Calculated properties

Hᵢ–Oᵢ in cubic In₂O₃ (charge -1, C3 symmetry, local vibrational mode: the 2nd highest of 5, a bend or wag of H across its bond to O, 2-fold degenerate) was studied in r2SCAN, where its wave number within the harmonic approximation equals 883 cm⁻¹, its harmonic vibrational wavenumber (fewer displacements, as in the comparison of functionals) equals 890 cm⁻¹ and its harmonic LVM frequency with the defect's ¹⁶O replaced by ¹⁸O equals 882 cm⁻¹. a-Al₂O₃/a-InGa₃Zn₂O₈ interface with a nearby oxygen vacancy (1.7 Å into the amorphous InGa3Zn2O8 from interface 2, total charge +1, reaction: H in the O vacancy → the vacancy + H on a nearby anion) was studied in HSE06 + transition-state theory with a kT/h prefactor (remark: one path at one site in one model; an end point may not be fully relaxed; the path dips below its end; not checked against measurements), where its log10(k_rev/s⁻¹) with zero-point energy correction at 125 °C equals -5.0 and its log10(k_rev/s⁻¹) with zero-point energy correction at 400 °C equals 2.5. Within ωB97M(2) with measured sublimation enthalpies and rev-vdW-DF2's formation energy of the solid, the reaction TaI₅(g) + 13/12 Si₃H₈(g) → TaSi₂(s) + 5/4 SiI₄(g) + 13/3 H₂(g) (remark: the same calculation in ωB97M-V missed its lab check) is found to have a ΔH(298 K) of reaction of -2.07 eV. the splitting of surface-bound PH into adsorbed hydrogen and phosphorus atoms on Si-terminated CoSi₂(111) was studied in r2SCAN+rVV10//rev-vdW-DF2 (remark: not checked against measurements), where its ΔE of reaction with adsorbates at infinite separation equals -0.09 eV. A Zn atom (bonded to 4 O; 3.45 Å from the defect) at interstitial H (charge -1; as H on metal; nearest metals In at 1.8 Å, Ga at 2.4 Å, In at 2.6 Å, In at 3.2 Å and Zn at 3.4 Å) in amorphous mixed oxide of indium, gallium and zinc in the atomic proportions 2:1:1 was studied in r2SCAN (remark: not checked against measurements; a learned potential made the glass; usually not the lowest form at this charge; includes a lasting rearrangement of the glass; without the cell's charged background, about 0.2 eV higher per unit of positive charge; with the core hole its sign may differ), where its Zn 1s BE shift (initial state only) vs. mean Zn BE of the defect-free film equals 0.05 eV and its initial-state ΔBE(Zn 1s) vs. the same atom without the defect equals -0.03 eV. Within r2SCAN, a Ga atom (neighbours O at 1.80, 1.85 and 1.90 Å; nearest metal Zn at 2.87 Å; 3.84 Å from the defect) with the most spin in its sphere at an O vacancy holding one H (charge 0; as H on metal; the missing O was bonded to 1 Ga and 3 Zn; nearest metals Ga at 1.6 Å, Zn at 1.8 Å, Zn at 2.2 Å, Zn at 3.7 Å and Zn at 3.8 Å) in amorphous InGaZnO₄ with a low mass density of 4.75 g cm⁻³ (remark: a learned potential made the glass; this form is never the stable one in HSE06) is found to have a local s spin magnetization inside the PAW sphere of 0.087 electrons, a p spin population ρp inside the atom's PAW sphere of 0.095 electrons and a nd↑ − nd↓ in the atom's PAW sphere of 0.014 electrons. the gas-phase dissociative electron attachment e⁻ + MgEtCl → MgCl + C2H5⁻ was studied in PBE0-D3(BJ)//ωB97X-D3(BJ) (remark: not checked against measurements), where its reaction threshold energy from thermochemistry at 0 K equals 2.63 eV. the P63mc phase of ZnO incorporating 1.2×10²¹ Be atoms per cm³ in place of 2.78% of its Zn atoms (periodic array of neutral dopants, at the undoped r2SCAN lattice) was studied in r2SCAN (remark: not checked against measurements), where its average linear lattice strain if the cell were allowed to relax equals -0.469 %, its fractional change in the c lattice constant if the supercell were relaxed equals -0.465 %, its fractional change in lattice spacing normal to c if the supercell were relaxed equals -0.471 %, its dopant lattice expansion coefficient β = (Δa/a)/N equals -3.99 Å3 and its computed Eg(strained) − Eg(unstrained) for the dopant-induced lattice strain alone equals 0.021 eV. K migration by the interstitial mechanism in monoclinic ZrO2 (P21/c) (path: the lowest for long-range travel along one line, charge +1) was studied in r2SCAN (remark: a rival form or path lies close; not checked against measurements), where its ΔVm (> 0 if the migration barrier rises under compression) equals 8.0 Å3, its slope of migration energy vs. tensile biaxial strain in the (001) plane equals -107 meV/% and its strain coefficient of the migration energy under uniaxial tension along [100] equals -67 meV/%. atomic I adsorbed on Rh(111) was studied in detailed balance with unit sticking on RPBE//rev-vdW-DF2 (remark: the same calculation in rev-vdW-DF2 missed its lab check on binding energies), where its log₁₀ of the desorption rate coefficient in s⁻¹ at 200 °C equals -13.5, its log₁₀ of the desorption rate coefficient in s⁻¹ at 300 °C equals -8.7 and its log₁₀ of the desorption rate coefficient in s⁻¹ at 400 °C equals -5.3. Within ωB97M-V/SMD//B3LYP-D4, the aqueous reaction Si(OH)₃-NH₂ + OH⁻ (Si–N scission, SiN_x cluster model) (1 further explicit water, etchant at 1 mol/L, associative path) (remark: this method missed its lab check; the change with temperature is unreliable; with so few waters the separated reactants lie too high, so the etchant seems too reactive; ωB97M-V's Si-N barriers are far below those from measured etch rates) is found to have a Δ‡G at 80 °C (greatest increase from the reactants or any preceding local minimum) of 47.5 kJ mol⁻¹ and a log10(k_Eyring/s⁻¹) per bond at 80 °C with 1 mol/L etchant of 5.8. Mg_Si–Mg_Si in low quartz (SiO₂) (charge 0, atom: Mg with 4 O at 1.89 to 2.27 Å, part of the defect) was studied in HSE06 ΔSCF on r2SCAN geometries (remark: such values missed their lab check, which had only other elements; the frozen core may make Mg's shifts 10 to 20% too large), where its Mg 2p core-level binding energy shift relative to substitutional Mg on the Si site in charge state -2 equals 4.64 eV.